Simulation summary

1. dissociation of Ti(CH3C(CH2)CH3)Br3* into TiBr3* and CH3C(CH2)CH3* on Al-terminated γ-TiAl(110): optB88-vdW//rev-vdW-DF2 (remark: this method puts whole depositions too far uphill) reaction energy at infinite separation of the adsorbed species -0.10 eV
2. CH2CHCH2(ads) → CH2CHCH(ads) + H(ads) on NiSi(111) with mixed Ni/Si termination: harmonic transition-state theory on optB88-vdW//rev-vdW-DF2 (remark: the same calculation in rev-vdW-DF2 missed its lab check on barriers; the barrier may be too low, as DFT didn't follow the whole path) log10 k_f(200 °C) in s⁻¹ 0.4, log10 k_f(300 °C) in s⁻¹ 2.6, log10 k_f(400 °C) in s⁻¹ 4.2, log₁₀(k_−1/s⁻¹), reverse step, per site with θ = 1 for each reacting adsorbate, T = 300 °C 4.6
3. orthorhombic Pca2_1 Hf0.5Zr0.5O2 with Al and Ga on 3.12% and 3.12% of the cation sites and compensating V_O on 1.56% of the O sites, zero stress, one Hf15Zr15AlGaO63 SQS supercell, coherent switching, oxygen moving across the cation planes, Pbcm pathway: r²SCAN (remark: the same calculation in r2SCAN+rVV10 missed its lab check; real films switch at far lower fields) theoretical intrinsic coercivity from the steepest slope of the polarization-reversal path, forward 16.8 MV/cm, intrinsic E_c from the steepest slope of the path (backward) 15.1 MV/cm
4. polar orthorhombic (Pca21) Hf0.5Zr0.5O2 with Y on 3.12% of the cation sites and H on 1.56% of the anion sites, zero stress, single Zr16Hf15YO63H SQS, single domain, axis 1 ∥ long axis, axis 3 ∥ P (fluorite reference): LDA (remark: not checked against measurements) C11 408 GPa, C22 401 GPa, C33 384 GPa, C23 136 GPa, C13 132 GPa, C12 167 GPa
5. NH2- and NH-covered beta-phase Si3N4(0001) (6.0 and 6.0 per nm², respectively), surface N atom (bonded to 2 H and Si, and to Br of the adsorbate; donating an H bond to N; level with the adsorbate-free surface's top heavy atom) beside intact adsorbed Br2, adsorbed at an areal density of 0.67/nm²: PBEsol ΔSCF on r²SCAN+rVV10 geometries (remark: its lab check passed, but had no case like this) N 1s BE (vs. E_vac of the adsorbate-free surface, one-point calibration to experiment) 402.79 eV, ΔBE(N 1s) vs. the substrate peak 2.23 eV
6. reaction Hf(N(CH3)2)2* + H* → Hf(N(CH3)2)* + HN(CH3)2* on Si-terminated HfSi(210) (axes b < c < a): harmonic transition-state theory on r²SCAN+rVV10//rev-vdW-DF2 (remark: the same calculation in rev-vdW-DF2 missed its lab check on barriers; no saddle was found on the path) log₁₀(k_−1/s⁻¹), reverse step, per site with θ = 1 for each reacting adsorbate, T = 300 °C 8.0
7. the gas-phase dissociative electron attachment e⁻ + AlCl(NMe2) → AlCl⁻ + NMe2: ωB97M-V//ωB97X-D3(BJ) (remark: not checked against measurements) thermodynamic threshold energy at 0 K 1.68 eV
8. porous organosilicate glass (SiCOH) with two methyl groups to three Si (modelled as Si27C18O45H54), one He atom, at one cell's lowest site, centred 3.29 Å from the nearest atom of the undisturbed glass, closest contact He to O 3.29 Å, at rest: r²SCAN+rVV10 (remark: the glass is a bond-switching model) Bader effective charge of helium 0.00 e, largest single-atom displacement of the glass network 0.05 Å, host strain energy 0.00 eV
9. polar o-Hf0.5Zr0.5O2 with 6.25% of the cations replaced by Eu and 1.56% of the O sites left vacant as compensation, zero stress, single Hf15Zr15Eu2O63 SQS, single domain, axis 1 ∥ long axis, axis 3 ∥ P (fluorite reference): HSE06 (remark: not checked against measurements) d33 -1.7 pm/V, d31 -3.6 pm/V, d32 -2.2 pm/V, d15 -4.0 pm/V, d24 6.4 pm/V, d33,f (clamped film, along c) -3.40 pm/V
10. hafnon (hafnium orthosilicate), substitutional P on the O site (P_O): HSE06 (remark: not checked against measurements) photoluminescence linewidth at 300 K for recombination of a valence-band hole with the defect in charge state -1 0.67 eV
11. gas-phase dissociative ionization e⁻ + Ir(NMe2) → Ir⁺ + NMe2 + 2 e⁻: B2GP-PLYP-D3(BJ)//ωB97X-D3(BJ) (remark: not checked against measurements; a ground state's spin is unsure) thermodynamic threshold energy at 0 K 11.75 eV
12. free pair of neutral silver and thallium atoms, lowest state found, head-on (180° c.m. scattering), c.m. energies: scalar-relativistic r²SCAN (remark: not checked against measurements) distance of closest approach r_0 at E = 300 eV 1.015 Å, distance of closest approach r_0 at E = 1000 eV 0.759 Å, distance of closest approach r_0 at E = 3000 eV 0.558 Å
13. methylated amorphous SiO2 as a model for SiOCH, with 2.8 Si–CH3 nm⁻² and 1.4 OH nm⁻², reaction O-H* + butanal → O-(butanal·H)*, surface cell area 1.45 nm², p = 10 Pa: transition-state theory on ωB97M-V//r²SCAN+rVV10 (remark: r2SCAN+rVV10 missed its lab check on sticking probabilities; one patch of a glass that a learned potential made; the slab may have a lower form) E_a(from adsorbed state, 250 °C) in the Arrhenius rate law 1.84 eV, common logarithm of the forward reaction rate coefficient (per second, from the adsorbed state) at 250 °C -5.5, log10(k_−1/s⁻¹) for the reverse step at 250 °C -3.7, log10(r_fwd / s⁻¹) per site at 250 °C, reverse reaction neglected -11.2
14. amorphous Ga-Zn oxide (Ga:Zn = 5:1), H atom (neighbours Ga at 1.68 Å (which has 4 O), Ga at 1.97 Å (5 O); nearest O at 2.40 and 2.46 Å) at interstitial H (charge -1; as H on metal; nearest metals Ga at 1.7 Å, Ga at 2.0 Å, Ga at 2.5 Å, Zn at 2.9 Å and Ga at 3.1 Å): r²SCAN (remark: such values missed their lab check, which had only other elements; a learned potential made the glass; usually not the lowest form at this charge) C_Q(²H) 0.047 MHz, quadrupolar asymmetry 0.60
15. wurtzite beryllia, substitutional Li on the Be site (Li_Be), in the q = -1 charge state: HSE06 smallest eigenvalue of the on-site force-constant matrix of Li 9.4 eV/Å², intermediate principal value of the onsite force-constant tensor Φ_ii of the lithium atom 10.8 eV/Å², Li self-force constant along the stiffest principal axis 10.8 eV/Å²
16. free pair of neutral cobalt and krypton atoms, lowest state found, head-on (180° c.m. scattering), c.m. energies: scalar-relativistic ωB97M-V (remark: not checked against measurements) distance of closest approach r_0 at E = 1 eV 2.234 Å, distance of closest approach r_0 at E = 3 eV 1.861 Å, distance of closest approach r_0 at E = 10 eV 1.550 Å, distance of closest approach r_0 at E = 30 eV 1.293 Å, distance of closest approach r_0 at E = 100 eV 1.019 Å, distance of closest approach r_0 at E = 300 eV 0.801 Å
17. gaseous W(C6H6), name: (benzene)tungsten: binary-encounter-Bethe (BEB) theory on Hartree-Fock orbitals with an ωB97M-V threshold (remark: not checked against measurements; Hartree-Fock's electronic state may differ from DFT's; a ground state's spin is unsure) Maxwellian electron-impact ionization rate coefficient at T_e = 2 eV 3.2e-15 m³/s, Maxwellian electron-impact ionization rate coefficient at T_e = 3 eV 1.3e-14 m³/s, Maxwellian electron-impact ionization rate coefficient at T_e = 5 eV 5.1e-14 m³/s, Maxwellian electron-impact ionization rate coefficient at T_e = 10 eV 1.8e-13 m³/s
18. polar o-ZrO2 with 6.25% of the cations replaced by Gd and 1.56% of the O sites left vacant as compensation, (111) film, -1% biaxial strain, one Zr30Gd2O63 SQS: r²SCAN (remark: not checked against measurements) mean strain-clamped static permittivity, electronic plus ionic 27.0, out-of-plane static dielectric constant at fixed strain 26.4, mean optical dielectric constant 4.96, static dielectric constant along the long a axis at fixed strain 21.3, static dielectric tensor component ε_22 at constant strain 27.4, static dielectric tensor component ε_33 at fixed strain, with 3 along the polar axis c 32.4
19. wurtzite-structure GaN containing 8.33 at.% zinc and 8.33 at.% hafnium relative to total cations, zero stress, one Ga40Zn4Hf4N48 SQS supercell, best unconstrained minimum-energy path found for switching 48 f.u.: r²SCAN+rVV10 V‡ per cation site 23.82 Å^3, lattice parameter ratio c/a of the transition-state structure 1.624, calculated energy gap (at the transition state) 1.88 eV
20. zinc-blende AlP (space group F-43m), Na on Al's site, charge -2: r²SCAN + T-matrix (remark: not checked against measurements; the defect's scattering is probably a little low; a weak resonance can come from the cell's size) resonance frequency for phonon scattering 2.6 THz
21. Pt2Al3 (space group P-3m1, no. 164): r²SCAN + Boltzmann transport with electron-phonon scattering (remark: this method missed its lab check) a-axis phonon-limited resistivity at 295 K 5.03 μΩ·cm, ρ_c(295 K), phonon-limited 9.18 μΩ·cm, 295 K lattice-scattering resistivity ρ_ph (harmonic mean over the three principal axes) 5.93 μΩ·cm, λ_mfp at 295 K, from ρλ/ρ_e-ph 29.4 nm
22. wet-etch reaction in which HF in water breaks the Si-Si bond of silicon modeled as a SiH2(OH)-SiH2OH cluster, 3 extra explicit H2O, [etchant] = 1 M, associative pathway: PBE0-D3(BJ)/SMD//B3LYP-D4 (remark: this method missed its lab check; the change with temperature is unreliable) log10(k_Eyring/s⁻¹) per bond at 80 °C with 1 mol/L etchant 0.6
23. tantalum metal (space group Im-3m, no. 229), F_i migration: r²SCAN (remark: not checked against measurements) classical energy barrier to three-dimensional migration (no ZPE) 0.50 eV, 3D migration energy barrier E_m with zero-point correction 0.49 eV
24. gaseous TaF: PBE0-D3(BJ) (remark: spin-orbit coupling is treated only roughly) energy of the quintet relative to the triplet 23.6 kJ/mol, broken-symmetry (BS) singlet energy referenced to the triplet 28.1 kJ/mol